Simulation summary

the aqueous cleavage of the Si-O bond of Si(OH)F2-OSi(OH)3 (a cluster model of SiO2) by HF, 3 further explicit waters, etchant at 1 mol/L, associative path
functional: ωB97M-V/SMD//B3LYP-D4
remark: this method missed its lab check
free energy of activation ΔG_act (25 °C, max. rise from reactants or any prior minimum): 32.4 kJ/mol
log10 of the Eyring rate constant per bond (s⁻¹) at 25 °C and 1 M etchant: 7.1
log10 of the bimolecular Eyring rate constant per bond (L mol⁻¹ s⁻¹, 25 °C, dilute limit): 7.1

H-transfer step from adsorbed CH3C(CH3)CH3 to the Ru(10-15) surface, CH3C(CH3)CH3* → CH3C(CH2)CH3* + H*
functional: harmonic transition-state theory on r²SCAN+rVV10//rev-vdW-DF2
remark: the same calculation in rev-vdW-DF2 missed its lab check on barriers
lg(k_fwd/s⁻¹) at 200 °C: 12.8
lg(k_fwd/s⁻¹) at 300 °C: 12.9
lg(k_fwd/s⁻¹) at 400 °C: 12.9
common logarithm of the rate constant of the back reaction in s⁻¹ per site, at 300 °C and unit coverages: 5.4

SiGe (space group F-43m) doped with 8.7×10²⁰ cm⁻³ Sb occupying 3.7% of the Si sublattice, ordered alloy, periodically repeated neutral dopants, lattice constants fixed at the undoped r2SCAN values, no SOC
functional: HSE06 on r²SCAN geometries
remark: not checked against measurements
L-valley energy relative to the conduction band minimum in the undoped host: 0.430 eV
doping-induced shift of the L valley relative to the conduction band edge: 0.017 eV

gas-phase dissociation GaCl2(NH3)⁻ (in loosely held pieces) → GaCl(NH3)⁻ (as loosely held pieces) + Cl
functional: ωB97M-V//ωB97X-D3(BJ)
remark: not checked against measurements
D(0 K): 4.99 eV

monoclinic hafnium oxide in P21/c, iridium at an interstitial site, M_tot = 1 μ_B at q = 0, M_tot = 0 μ_B at q = -1, metastable state at q = -1
functional: r2SCAN
remark: one charge is never the lowest (negative U); the host also self-traps holes; from an extrapolated curve; such barriers missed their lab check, and real ones can be far lower
height of the crossing point above the initial-state minimum in the configuration coordinate diagram, hole capture at q = -1: 1.18 eV

CoSi2(110) slab with Co/Si termination and a NH3 adsorbate layer, periodic surface cell of 1.21 square nanometres
functional: optB88-vdW//rev-vdW-DF2
remark: not checked against measurements; at best metastable in rev-vdW-DF2; a forced packing, past saturation; the program warned about an electronic state
average adsorption energy per adsorbate at a coverage of 7.4 nm⁻² (negative if bound): -0.19 eV

GaEt3 adsorbed on hydroxylated wurtzite ZnO(0001), with 5.6 bridging OH per nm², molecular adsorption, coverage 0.92 nm⁻²
functional: r²SCAN+rVV10
remark: the slab has an unscreened polarization field; at best metastable, as a reacted form is lower in r2SCAN+rVV10; a bond of the surface opens
net atoms-in-molecules (Bader) charge on the adsorbate: -0.11 e
vacuum-level change caused by the adsorbate: 1.43 eV

germanium in Fd-3m, (111)[11-2] shear loading, all other σ_ij = 0
functional: r2SCAN
remark: on a coarse k-mesh that may miss the band edges
band-gap energy at the highest point of the r2SCAN stress–strain curve: 0.00 eV